Calculated properties

Crystal	Space group	Method	Remark	Result
K2MgZr2Se6	C2/m	r2SCAN+rVV10	-	energy separation ΔE to the next valence band 0.00 eV
Mg2TeSe	P3m1	r2SCAN+rVV10 shifted to the HSE06 gap	-	static refractive index n(0) 2.20; optical dielectric constant 4.84; index of refraction n for 589 nm light 2.31; long-wavelength birefringence 0.028; birefringence (λ = 589 nm) 0.039; threshold energy for direct absorption of 1 per micrometer 3.15 eV
Sc4SiPTe2	P2/m	r²SCAN	metallic, and in good metals electrons carry most of the heat	bulk modulus divided by modulus of rigidity 1.51; longitudinal sound velocity v_L 5.69 km s⁻¹; shear-wave speed c_s 3.37 km s⁻¹; Debye sound velocity v_D 3.73 km s⁻¹; Θ_D 394 K; κ_ph,min 0.87 W/m·K
MgIrB	P6222	r²SCAN	-	real part of the relative permittivity at 633 nm 12; optical dielectric constant (imaginary part, 633 nm) 17
Mg5NiAu4	P4/mmm	r²SCAN	-	number of 3d electrons per nickel atom in filled states 9.1; DOS-weighted average of E − E_F over occupied Ni 3d states -1.43 eV; number of 5d electrons per gold atom in filled states 9.8; DOS-weighted average of E − E_F over occupied Au 5d states -5.14 eV
CaRu4B4	P42/n	r²SCAN	-	magnitude of the Ru quadrupole coupling constant 129 MHz; highest NQR transition frequency for Ru 38.4 MHz; B-site V_zz 1.44 ×10²¹ V/m²; EFG asymmetry parameter η at the B site 0.41; magnitude of the B quadrupole coupling constant 1.41 MHz; highest NQR transition frequency for B 0.724 MHz
Ti4Co7Ge6	Im-3m	r²SCAN	-	real part of the relative permittivity at 633 nm 6.5; optical dielectric constant (imaginary part, 633 nm) 26
Zr2V2Co15	R-3m	r²SCAN	-	mean atomic volume 12 Å^3/atom